| Formula | Symmetry | Functional | Result |
|---|---|---|---|
| Ga4PdMg | Cmcm | DFT (r2SCAN) | unscreened free-carrier plasma energy ħω_p 5.71 eV; minimum unscreened plasma energy over polarizations 4.87 eV; first (lowest) plasmon energy 14.14 eV; −Re(ε)/Im(ε) at a wavelength of 633 nm 0.39; solar absorptance of an opaque sample 26 %; visible light transmittance of a 10 nm film 12 % |
| Pt4B3 | C2/c | DFT (r2SCAN) | unscreened free-carrier plasma energy ħω_p 4.67 eV; −Re(ε)/Im(ε) at a wavelength of 633 nm 0.10; solar absorptance of an opaque sample 40 %; visible light transmittance of a 10 nm film 23 %; average interband dielectric loss factor ε″ over the 800–2500 nm band 37 |